{"formula": "coherently strained Si0.5Ge0.5 on (001) silicon", "case": "Ge atom (bonded to 2 Si at 2.42 Å and 1 Ge at 2.52 Å; 2.1 Å from the defect's centre; 0.8 Å into the Si0.5Ge0.5 from the interface) at a Ge vacancy (charge -1; spin moment 1 μB; 2.1 Å into the Si0.5Ge0.5 from the interface) in a stack", "xc": "PBEsol ΔSCF on HSE06 geometries", "remark": "atoms' shifts narrowly missed their lab check; one small model of the interface", "initial-state Ge 2p CLS vs. the mean line of the defect-free Si0.5Ge0.5 interior [eV]": -0.54, "final-state contribution to the Ge 2p binding-energy shift relative to the mean line inside defect-free Si0.5Ge0.5 [eV]": -0.20}
{"formula": "SiO2 on Si0.75Ge0.25(001) pseudomorphic to Si", "case": "Ge atom (bonded to 3 Si at 2.39 to 2.47 Å; 2.0 Å from the defect's centre; 6.6 Å into the Si0.75Ge0.25 from the interface) at a Ge vacancy (charge -1; spin moment 1 μB; 7.7 Å into the Si0.75Ge0.25 from the interface) in a stack", "xc": "PBEsol ΔSCF on HSE06 geometries", "remark": "atoms' shifts narrowly missed their lab check; one small model of the interface; the alloy is an ordered stand-in", "initial-state Ge 2p CLS vs. the mean line of the defect-free Si0.75Ge0.25 interior [eV]": -0.51, "final-state contribution to the Ge 2p binding-energy shift relative to the mean line inside defect-free Si0.75Ge0.25 [eV]": -0.17}